Calculated properties

V3Co [Pm-3n], Ru substituting for V, 1 in 24; r2SCAN meta-GGA; density of states within about 0.4 eV of the Fermi level: 1.010 states/eV per atom
Sr$_2$Pd$_3$CuZn$_4$ [P-4m2, No. 115]; LDA (VWN); density of states within about 0.4 eV of the Fermi level: 0.372 states/eV per atom
InGa3 [P4mm], Mg substituting for In, 1 in 8; MS0 (remark: doubtful); density of states within about 0.4 eV of the Fermi level: 0.373 states/eV per atom
B2 AgCd, Li-on-Ag substitution ($\mathrm{Li_{Ag}}$), Li doping level: 12.5%; r2SCAN meta-GGA; density of states within about 0.4 eV of the Fermi level: 0.242 states/eV per atom
Y$_5$Au$_2$Sb [I4/mcm, No. 140], Li-on-Au substitution ($\mathrm{Li_{Au}}$), 1 out of 8; optB88-vdW; density of states within about 0.4 eV of the Fermi level: 0.962 states/eV per atom
Ru$_2$O$_5$ [C2/m, No. 12]; DFT (PBEsol); density of states within about 0.4 eV of the Fermi level: 0.478 states/eV per atom
Hf$_2$NbTe$_6$ [C2/m, No. 12]; HSE06+D3(BJ); density of states within about 0.4 eV of the Fermi level: 0.379 states/eV per atom
BaCu$_2$Si [R-3m, No. 166], Li-on-Cu substitution ($\mathrm{Li_{Cu}}$), 1 out of 16; HISS; density of states within about 0.4 eV of the Fermi level: 0.288 states/eV per atom